[HISS] interstitial-type H defect near the boundary of non-crystalline Al2O3 on non-crystalline InGa3Zn2O8, 2.6 Å into the amorphous Al2O3 from interface 1, bonded to 1 O at charge +1, bonded to 1 Al at charge -1 (remark: one site in one model; a metastable level in HSE06; the same calculation in HSE06 missed its lab check): transition level above valence band of amorphous InGa3Zn2O8 (0/-1) = 2.85 eV
[r²SCAN] W on Ga's site near the interface of amorphous HfO2 on amorphous InGa3Zn2O8, 1.5 Å into the amorphous InGa3Zn2O8 from interface 1 (remark: one site in one model; one charge is only metastable; includes a wider rearrangement of the stack; the same calculation in HSE06 missed its lab check): transition level above valence band of amorphous InGa3Zn2O8 (+2/+1) = 3.21 eV